{"formula": "IGZO (InGaZnO₄)", "sg": "P2/m, No. 10", "case": "Zn-Zn pair (ZnGa–ZnGa), with its cations ordered, in its lowest form at each charge", "xc": "HSE06", "remark": "not checked against measurements", "transition level ε(+/0) measured from the VBM [eV]": 0.05, "linear pressure coefficient of ε(+1/0) − E_VBM [meV/GPa]": -19, "pressure coefficient of EC − ε(+1/0) [meV/GPa]": 42}
{"formula": "Mo atom dissolved interstitially in amorphous Si₂N₂O", "case": "mean over cells' lowest sites", "xc": "r2SCAN+rVV10 on r2SCAN geometries", "remark": "not checked against measurements; a learned potential made the glass; the guest binds to a flaw of the glass in some cells; inside a band", "transition level ε(3+/2+) measured from the VBM [eV]": -0.36}